Relaxed structures from a DFT study of Ni on B's site at the perfect screw dislocation in BN (F-43m)

They can include metastable forms and reference structures, such as a clean host or a free molecule. Learned potentials proposed many of the starting structures, and made any amorphous part.

The defect in the perfect supercell (B287N288Ni, net moment 3 μB), relaxed in r2SCAN:
576
Lattice="13.2641 -12.5055 0 13.2641 12.5055 0 0 0 10.2107" pbc="T T T"
N 13.265 -10.941 0
B 14.737 -10.423 0
N 10.317 -8.854 0.001
N 14.735 -8.86 0.001
B 11.79 -8.335 0
B 16.206 -8.342 0.001
N 7.369 -6.771 0
N 11.789 -6.773 0
N 16.201 -6.779 0.002
B 8.842 -6.251 0
B 13.261 -6.253 0.001
B 17.668 -6.261 0.004
N 8.842 -4.689 0
N 13.259 -4.69 0.001
N 17.646 -4.693 0.016
B 5.896 -4.168 0
B 10.315 -4.168 0
B 14.73 -4.169 0.002
B 19.112 -4.178 0.01
N 5.896 -2.605 0
N 10.316 -2.606 0
N 14.735 -2.606 0.001
N 23.582 -2.602 0.003
B 2.949 -2.084 0
B 7.369 -2.084 0
B 11.79 -2.085 0
B 16.209 -2.084 0.001
B 20.626 -2.037 0.01
N 2.948 -0.522 0
N 7.369 -0.522 0
N 11.79 -0.523 0
N 16.21 -0.52 0
N 20.623 -0.483 0.017
N 25.058 -0.517 0.001
B 0.002 0.001 0.001
B 4.421 -0.001 0
B 8.843 -0.002 0
B 13.264 -0.001 0
B 17.684 0.003 0.001
B 22.109 0.019 0.004
N 4.421 1.561 0
N 8.843 1.56 0
N 13.265 1.562 0
N 17.685 1.566 0
N 22.108 1.575 0.002
B 5.895 2.081 0.001
B 10.318 2.08 0
B 14.739 2.084 0
B 19.157 2.092 0.002
B 23.583 2.091 0.001
N 5.893 3.642 0.001
N 10.32 3.641 0.001
N 14.739 3.647 0
N 19.158 3.653 0.001
B 7.368 4.165 0.001
B 11.793 4.165 0
B 16.212 4.169 0
B 20.633 4.173 0.001
N 7.366 5.729 0.003
N 11.795 5.728 0.002
N 16.213 5.732 0
B 8.863 6.224 0.032
B 13.268 6.252 0
B 17.686 6.254 0
N 13.271 7.815 0.001
N 17.687 7.817 0
B 10.35 8.327 0.032
B 14.742 8.337 0
N 14.74 9.9 0
B 11.793 10.423 0.001
N 8.949 7.741 0.177
B 12.527 -10.42 1.277
N 12.526 -8.858 1.277
N 16.946 -8.86 1.277
B 9.579 -8.334 1.277
B 13.999 -8.338 1.277
N 9.579 -6.772 1.277
N 13.996 -6.775 1.277
N 18.418 -6.776 1.277
B 6.632 -6.25 1.276
B 11.052 -6.252 1.277
B 15.467 -6.254 1.279
N 6.633 -4.688 1.276
N 11.051 -4.689 1.277
N 15.462 -4.69 1.282
N 19.893 -4.694 1.276
B 8.106 -4.168 1.276
B 12.524 -4.169 1.277
B 16.93 -4.17 1.284
B 21.383 -4.178 1.314
N 3.686 -2.605 1.276
N 8.106 -2.605 1.276
N 12.526 -2.606 1.276
N 16.943 -2.604 1.278
N 21.373 -2.601 1.276
B 5.159 -2.084 1.276
B 9.579 -2.085 1.276
B 13.999 -2.085 1.277
B 18.419 -2.082 1.277
B 22.845 -2.082 1.277
N 0.739 -0.52 1.277
N 5.159 -0.522 1.276
N 9.58 -0.523 1.276
N 14 -0.522 1.276
N 18.419 -0.517 1.278
N 22.844 -0.516 1.277
B 2.212 0 1.277
B 6.632 -0.002 1.276
B 11.054 -0.003 1.276
B 15.474 0 1.276
B 19.891 0.018 1.284
B 24.319 0.002 1.277
N 2.211 1.562 1.277
N 6.632 1.56 1.277
N 11.055 1.559 1.276
N 15.475 1.563 1.276
N 19.892 1.576 1.282
N 24.318 1.566 1.277
B 3.684 2.083 1.276
B 8.106 2.08 1.277
B 12.529 2.081 1.276
B 16.948 2.086 1.277
B 21.369 2.092 1.279
N 8.107 3.641 1.278
N 12.53 3.644 1.277
N 16.949 3.649 1.276
N 21.369 3.653 1.277
B 5.156 4.166 1.277
B 9.587 4.151 1.285
B 14.003 4.167 1.276
B 18.422 4.172 1.277
N 9.595 5.699 1.297
N 14.005 5.731 1.277
N 18.423 5.734 1.276
B 6.63 6.25 1.277
B 11.067 6.243 1.285
B 15.478 6.253 1.276
N 11.09 7.812 1.297
N 15.479 7.816 1.276
B 12.546 8.336 1.285
B 16.951 8.338 1.276
N 12.533 9.901 1.278
B 14.004 10.422 1.277
N 13.264 -10.942 2.553
B 14.738 -10.422 2.553
N 10.316 -8.856 2.553
N 14.737 -8.859 2.553
B 11.789 -8.336 2.553
B 16.21 -8.338 2.553
N 7.369 -6.771 2.553
N 11.788 -6.773 2.553
N 16.208 -6.775 2.553
B 8.842 -6.251 2.553
B 13.261 -6.253 2.553
B 17.682 -6.254 2.553
N 8.842 -4.689 2.553
N 13.259 -4.69 2.554
N 17.68 -4.69 2.554
B 5.896 -4.167 2.553
B 10.315 -4.168 2.553
B 14.731 -4.169 2.555
B 19.156 -4.169 2.553
N 5.896 -2.605 2.553
N 10.316 -2.606 2.553
N 14.735 -2.605 2.553
N 19.158 -2.604 2.552
N 23.584 -2.605 2.554
B 2.95 -2.084 2.553
B 7.369 -2.084 2.553
B 11.789 -2.085 2.553
B 16.209 -2.083 2.554
B 20.633 -2.081 2.553
N 2.949 -0.521 2.553
N 7.369 -0.522 2.553
N 11.791 -0.524 2.552
N 16.21 -0.52 2.553
N 20.631 -0.516 2.554
N 25.056 -0.52 2.553
B 0.001 0 2.553
B 4.422 0 2.553
B 8.843 -0.003 2.553
B 13.264 -0.002 2.552
B 17.683 0.002 2.554
B 22.106 0.003 2.553
N 4.421 1.562 2.553
N 8.844 1.559 2.553
N 13.265 1.561 2.552
N 17.684 1.566 2.553
N 22.106 1.567 2.553
B 5.895 2.083 2.553
B 10.32 2.076 2.554
B 14.739 2.083 2.552
B 19.157 2.091 2.555
B 23.58 2.086 2.553
N 5.895 3.645 2.553
N 10.323 3.634 2.557
N 14.74 3.646 2.552
N 19.158 3.653 2.554
B 7.37 4.165 2.553
B 11.796 4.161 2.555
B 16.213 4.169 2.553
B 20.632 4.172 2.553
N 7.37 5.728 2.554
N 11.8 5.725 2.557
N 16.214 5.732 2.552
B 8.848 6.242 2.562
B 13.273 6.25 2.555
B 17.687 6.255 2.553
N 8.848 7.812 2.581
N 13.279 7.815 2.557
N 17.688 7.817 2.552
B 10.328 8.335 2.562
B 14.747 8.337 2.554
N 14.742 9.901 2.553
B 11.794 10.422 2.553
B 12.527 -10.421 3.829
N 12.526 -8.858 3.829
N 16.948 -8.859 3.829
B 9.579 -8.335 3.829
B 14 -8.337 3.829
N 9.578 -6.773 3.829
N 13.998 -6.774 3.829
N 18.421 -6.775 3.829
B 6.632 -6.25 3.829
B 11.051 -6.252 3.829
B 15.472 -6.253 3.829
N 6.633 -4.688 3.829
N 11.051 -4.689 3.829
N 15.47 -4.69 3.829
N 19.894 -4.69 3.829
B 8.106 -4.168 3.829
B 12.523 -4.169 3.829
B 16.945 -4.169 3.829
B 21.372 -4.17 3.829
N 3.687 -2.605 3.829
N 8.106 -2.606 3.829
N 12.525 -2.606 3.829
N 16.946 -2.605 3.829
N 21.37 -2.603 3.829
B 5.16 -2.084 3.829
B 9.579 -2.085 3.829
B 13.999 -2.084 3.829
B 18.421 -2.083 3.829
B 22.845 -2.083 3.829
N 0.738 -0.521 3.829
N 5.159 -0.521 3.829
N 9.58 -0.524 3.829
N 14 -0.522 3.829
N 18.421 -0.519 3.829
N 22.844 -0.519 3.829
B 2.212 0 3.829
B 6.633 -0.001 3.829
B 11.055 -0.004 3.829
B 15.473 0 3.829
B 19.895 0.003 3.829
B 24.318 0.001 3.829
N 2.211 1.563 3.829
N 6.632 1.561 3.829
N 11.056 1.555 3.829
N 15.474 1.563 3.829
N 19.895 1.568 3.829
N 24.317 1.564 3.829
B 3.684 2.084 3.829
B 8.107 2.081 3.829
B 12.53 2.079 3.829
B 16.948 2.086 3.829
B 21.369 2.087 3.829
N 8.107 3.643 3.829
N 12.532 3.642 3.829
N 16.949 3.649 3.829
N 21.369 3.65 3.829
B 5.158 4.167 3.829
B 9.584 4.158 3.829
B 14.005 4.166 3.829
B 18.422 4.173 3.829
N 9.587 5.721 3.829
N 14.008 5.729 3.829
N 18.423 5.735 3.829
B 11.062 6.247 3.829
B 6.631 6.251 3.829
B 15.48 6.253 3.829
N 11.066 7.813 3.829
N 15.483 7.816 3.829
B 12.539 8.336 3.829
B 16.953 8.338 3.829
N 12.532 9.9 3.829
B 14.004 10.422 3.829
N 13.264 -10.942 5.105
B 14.738 -10.422 5.105
N 10.316 -8.856 5.105
N 14.737 -8.859 5.105
B 11.789 -8.336 5.105
B 16.21 -8.338 5.105
N 7.369 -6.771 5.105
N 11.788 -6.773 5.105
N 16.208 -6.775 5.105
B 8.842 -6.251 5.105
B 13.261 -6.253 5.104
B 17.682 -6.253 5.104
N 8.842 -4.689 5.105
N 13.259 -4.69 5.104
N 17.68 -4.69 5.104
B 5.896 -4.167 5.105
B 10.315 -4.168 5.105
B 14.731 -4.169 5.103
B 19.156 -4.169 5.105
N 5.896 -2.605 5.105
N 10.316 -2.606 5.105
N 14.735 -2.605 5.104
N 19.158 -2.604 5.106
N 23.584 -2.605 5.104
B 2.95 -2.084 5.105
B 7.369 -2.084 5.105
B 11.789 -2.085 5.105
B 16.209 -2.083 5.104
B 20.633 -2.081 5.105
N 2.949 -0.521 5.105
N 7.369 -0.522 5.105
N 11.791 -0.524 5.106
N 16.21 -0.52 5.104
N 20.631 -0.516 5.104
N 25.056 -0.52 5.105
B 0.001 0 5.105
B 4.422 0 5.105
B 8.843 -0.003 5.105
B 13.264 -0.002 5.105
B 17.683 0.002 5.104
B 22.106 0.003 5.104
N 4.421 1.562 5.105
N 8.844 1.559 5.105
N 13.265 1.561 5.106
N 17.684 1.566 5.104
N 22.106 1.567 5.105
B 5.895 2.083 5.105
B 10.32 2.076 5.104
B 14.739 2.083 5.105
B 19.157 2.091 5.103
B 23.58 2.086 5.105
N 5.895 3.645 5.105
N 10.323 3.634 5.101
N 14.74 3.646 5.106
N 19.158 3.653 5.104
B 7.37 4.165 5.105
B 11.796 4.161 5.103
B 16.213 4.169 5.105
B 20.632 4.172 5.104
N 7.37 5.728 5.104
N 11.8 5.725 5.101
N 16.214 5.732 5.106
B 8.848 6.242 5.096
B 13.273 6.25 5.103
B 17.687 6.255 5.105
N 8.848 7.812 5.077
N 13.279 7.815 5.101
N 17.688 7.817 5.106
B 10.328 8.335 5.096
B 14.747 8.337 5.104
N 14.742 9.901 5.105
B 11.794 10.422 5.105
B 21.384 -4.178 6.344
B 12.527 -10.42 6.381
N 12.526 -8.858 6.381
N 16.946 -8.86 6.381
B 9.579 -8.334 6.381
B 13.999 -8.338 6.381
N 9.579 -6.772 6.381
N 13.996 -6.775 6.38
N 18.418 -6.776 6.381
B 6.632 -6.251 6.381
B 11.052 -6.252 6.381
B 15.467 -6.254 6.379
N 6.633 -4.688 6.382
N 11.051 -4.689 6.381
N 15.461 -4.69 6.376
N 19.894 -4.694 6.381
B 8.106 -4.168 6.382
B 12.524 -4.169 6.381
B 16.93 -4.17 6.374
N 3.686 -2.605 6.382
N 8.106 -2.605 6.382
N 12.526 -2.606 6.381
N 16.943 -2.604 6.379
N 21.373 -2.602 6.381
B 5.159 -2.084 6.382
B 9.579 -2.085 6.382
B 13.999 -2.085 6.381
B 18.419 -2.082 6.381
B 22.845 -2.082 6.381
N 0.739 -0.52 6.381
N 5.159 -0.522 6.381
N 9.58 -0.523 6.382
N 14 -0.522 6.382
N 18.419 -0.516 6.379
N 22.844 -0.516 6.381
B 2.212 0 6.381
B 6.632 -0.002 6.381
B 11.054 -0.003 6.382
B 15.474 0 6.381
B 19.891 0.018 6.374
B 24.319 0.002 6.381
N 2.211 1.562 6.381
N 6.632 1.56 6.381
N 11.055 1.559 6.382
N 15.475 1.563 6.382
N 19.892 1.576 6.376
N 24.318 1.566 6.381
B 3.684 2.083 6.381
B 8.106 2.08 6.381
B 12.529 2.081 6.382
B 16.948 2.086 6.381
B 21.369 2.092 6.379
N 8.107 3.641 6.38
N 12.53 3.644 6.381
N 16.949 3.649 6.382
N 21.369 3.653 6.38
B 5.156 4.166 6.381
B 9.587 4.151 6.373
B 14.003 4.167 6.382
B 18.422 4.172 6.381
N 9.595 5.699 6.361
N 14.005 5.731 6.381
N 18.423 5.734 6.382
B 6.63 6.25 6.38
B 11.067 6.243 6.373
B 15.478 6.253 6.382
N 11.09 7.812 6.361
N 15.479 7.816 6.382
B 12.546 8.336 6.373
B 16.951 8.338 6.382
N 12.533 9.901 6.38
B 14.004 10.422 6.381
N 8.949 7.741 7.48
N 17.646 -4.693 7.641
B 19.112 -4.178 7.648
B 20.626 -2.037 7.648
N 20.623 -0.482 7.641
B 8.863 6.224 7.626
B 10.35 8.327 7.626
N 13.265 -10.941 7.658
B 14.737 -10.423 7.658
N 10.317 -8.854 7.657
N 14.735 -8.86 7.657
B 11.79 -8.335 7.658
B 16.206 -8.342 7.657
N 7.369 -6.771 7.658
N 11.789 -6.773 7.658
N 16.201 -6.779 7.656
B 8.842 -6.251 7.658
B 13.261 -6.253 7.657
B 17.668 -6.261 7.654
N 8.842 -4.689 7.658
N 13.259 -4.69 7.657
B 5.896 -4.168 7.658
B 10.315 -4.168 7.658
B 14.73 -4.169 7.656
N 5.896 -2.605 7.658
N 10.316 -2.606 7.658
N 14.735 -2.606 7.657
N 19.154 -2.602 7.66
N 23.582 -2.602 7.655
B 2.949 -2.084 7.658
B 7.369 -2.084 7.658
B 11.79 -2.085 7.658
B 16.209 -2.084 7.657
N 2.948 -0.522 7.658
N 7.369 -0.522 7.658
N 11.79 -0.523 7.658
N 16.21 -0.52 7.658
N 25.058 -0.517 7.657
B 0.002 0.001 7.657
B 4.421 -0.001 7.658
B 8.843 -0.002 7.658
B 13.264 -0.001 7.658
B 17.684 0.003 7.657
B 22.109 0.019 7.654
N 4.421 1.561 7.658
N 8.843 1.56 7.658
N 13.265 1.562 7.658
N 17.685 1.566 7.657
N 22.108 1.575 7.656
B 5.895 2.081 7.657
B 10.318 2.08 7.658
B 14.739 2.084 7.658
B 19.157 2.092 7.656
B 23.583 2.091 7.657
N 5.893 3.642 7.657
N 10.32 3.641 7.657
N 14.739 3.647 7.658
N 19.158 3.653 7.657
B 7.368 4.165 7.657
B 11.793 4.165 7.658
B 16.212 4.169 7.658
B 20.633 4.173 7.657
N 7.367 5.729 7.655
N 11.795 5.728 7.656
N 16.214 5.732 7.658
B 13.268 6.252 7.658
B 17.686 6.254 7.658
N 13.271 7.815 7.657
N 17.687 7.817 7.658
B 14.742 8.337 7.658
N 14.74 9.9 7.658
B 11.793 10.423 7.657
B 12.53 -10.416 8.934
N 12.528 -8.855 8.934
N 16.94 -8.869 8.934
B 9.58 -8.333 8.934
B 13.999 -8.337 8.934
N 9.579 -6.772 8.934
N 13.997 -6.774 8.934
N 18.393 -6.805 8.934
B 6.632 -6.25 8.934
B 11.052 -6.252 8.934
B 15.467 -6.255 8.934
B 19.856 -6.281 8.934
N 19.684 -4.764 8.934
N 6.633 -4.688 8.934
N 11.052 -4.689 8.934
N 15.462 -4.691 8.934
B 8.106 -4.168 8.934
B 12.524 -4.169 8.934
B 16.929 -4.17 8.934
Ni 21.368 -4.166 8.934
N 3.686 -2.605 8.934
N 8.106 -2.605 8.934
N 12.526 -2.606 8.934
N 16.943 -2.605 8.934
N 21.37 -2.381 8.934
B 5.159 -2.084 8.934
B 9.579 -2.085 8.934
B 13.999 -2.085 8.934
B 18.419 -2.082 8.934
B 22.857 -2.037 8.934
N 0.738 -0.521 8.934
N 5.159 -0.522 8.934
N 9.58 -0.523 8.934
N 14.001 -0.522 8.934
N 18.42 -0.516 8.934
N 22.863 -0.483 8.934
B 2.21 -0.002 8.934
B 6.632 -0.001 8.934
B 11.054 -0.002 8.934
B 15.474 0 8.934
B 19.89 0.019 8.934
B 24.327 0.017 8.934
N 2.209 1.56 8.934
N 6.632 1.561 8.934
N 11.055 1.559 8.934
N 15.475 1.563 8.934
N 19.893 1.576 8.934
N 24.324 1.575 8.934
B 3.681 2.079 8.934
B 8.106 2.082 8.934
B 12.528 2.082 8.934
B 16.948 2.086 8.934
B 21.37 2.093 8.934
N 8.106 3.645 8.934
N 12.529 3.645 8.934
N 16.949 3.649 8.934
N 21.37 3.653 8.934
B 5.145 4.153 8.934
B 9.582 4.164 8.934
B 14.003 4.168 8.934
B 18.422 4.172 8.934
N 9.586 5.728 8.934
N 14.004 5.731 8.934
N 18.423 5.734 8.934
B 11.058 6.249 8.934
B 15.477 6.253 8.934
N 11.059 7.811 8.934
N 15.479 7.816 8.934
B 12.532 8.336 8.934
B 16.951 8.338 8.934
N 12.529 9.9 8.934
B 14.002 10.421 8.934
N 19.154 -2.602 10.209
